Crystal	Case	Theory	Remark	Transition-state energy above the adsorbed reactants [eV]	Transition state energy ETS referenced to the non-interacting reactants [eV]	Ea,rev (from adsorbed products) [eV]	Largest energy rise from any state to any later state along the reaction coordinate, including product desorption [eV]
α-cristobalite SiO2(101) with 4.9 single silanols per nm²	reaction O-SnCl3* + H2O → O-SnCl2(OH)* + HCl (co-reactant's ligand exchange; following O-H* + SnCl4 → O-SnCl3* + HCl; the grafted Sn is bonded to one O of the surface), 1.63 nm² cell	rev-vdW-DF2//r2SCAN+rVV10	r2SCAN+rVV10 missed its lab check on barriers	0.91	-0.06	0.08	1.30